DFT results

With DFT-PBEsol, we obtain for a lithium-for-zinc substitution in In$_{3}$ZnAg$_{3}$ [P6$_{3}$/mmc, no. 194] (1 of 4 replaced) (remark: doubtful) a D(E) averaged from about 0.4 eV below to about 0.4 eV above E$_{F}$ of 0.321 states/eV per atom.